{"compound": "IrLa₂", "space_group": "P3̄m1, #164", "method": "r2SCAN+rVV10", "electric field gradient Vzz at La [×10²¹ V/m²]": 2.37, "asymmetry parameter η of the La EFG tensor": 0.00, "magnitude of e²qQ/h at the La site [MHz]": 11.8, "maximum lanthanum nuclear quadrupole resonance (NQR) frequency [MHz]": 2.53}
{"compound": "CoFeHf₂", "space_group": "P4/mmm, #123", "method": "r²SCAN", "electric field gradient Vzz at Hf [×10²¹ V/m²]": 2.75, "asymmetry parameter η of the Hf EFG tensor": 0.77, "magnitude of e²qQ/h at the Hf site [MHz]": 224, "maximum hafnium nuclear quadrupole resonance (NQR) frequency [MHz]": 45.1, "electric field gradient Vzz at Fe [×10²¹ V/m²]": -0.76, "asymmetry parameter η of the Fe EFG tensor": 0.00}
{"compound": "Au₇MgCa₂", "space_group": "P4̄m2, #115", "method": "r²SCAN", "electric field gradient Vzz at Ca [×10²¹ V/m²]": 2.56, "asymmetry parameter η of the Ca EFG tensor": 0.10, "magnitude of e²qQ/h at the Ca site [MHz]": 2.52, "maximum calcium nuclear quadrupole resonance (NQR) frequency [MHz]": 0.540, "electric field gradient Vzz at Mg [×10²¹ V/m²]": 0.75, "asymmetry parameter η of the Mg EFG tensor": 0.00}
{"compound": "ScNiRh2", "space_group": "P4/mmm", "method": "r²SCAN", "electric field gradient Vzz at Sc [×10²¹ V/m²]": -0.27, "asymmetry parameter η of the Sc EFG tensor": 0.00, "magnitude of e²qQ/h at the Sc site [MHz]": 1.44, "maximum scandium nuclear quadrupole resonance (NQR) frequency [MHz]": 0.309, "electric field gradient Vzz at Ni [×10²¹ V/m²]": 0.17, "asymmetry parameter η of the Ni EFG tensor": 0.00}
{"compound": "Ca3Au9Ga2", "space_group": "Pnnm", "method": "r²SCAN", "electric field gradient Vzz at Ga [×10²¹ V/m²]": -4.12, "asymmetry parameter η of the Ga EFG tensor": 0.39, "magnitude of e²qQ/h at the Ga site [MHz]": 17.1, "maximum gallium nuclear quadrupole resonance (NQR) frequency [MHz]": 8.74}
{"compound": "CuRh₃Y₄", "space_group": "P4/mmm, #123", "method": "r²SCAN", "electric field gradient Vzz at Y [×10²¹ V/m²]": 1.72, "asymmetry parameter η of the Y EFG tensor": 0.61, "electric field gradient Vzz at Cu [×10²¹ V/m²]": 0.26, "asymmetry parameter η of the Cu EFG tensor": 0.00, "magnitude of e²qQ/h at the Cu site [MHz]": 1.36, "maximum copper nuclear quadrupole resonance (NQR) frequency [MHz]": 0.682}
{"compound": "C₈H₁₁CdN₉O₁₀", "space_group": "P1̄, #2", "method": "r2SCAN+rVV10", "electric field gradient Vzz at Cd [×10²¹ V/m²]": -7.20, "asymmetry parameter η of the Cd EFG tensor": 0.16}
{"compound": "ScY₃C₂S₂", "space_group": "P3m1, #156", "method": "r²SCAN", "electric field gradient Vzz at Sc [×10²¹ V/m²]": 0.30, "asymmetry parameter η of the Sc EFG tensor": 0.00, "magnitude of e²qQ/h at the Sc site [MHz]": 1.59, "maximum scandium nuclear quadrupole resonance (NQR) frequency [MHz]": 0.340}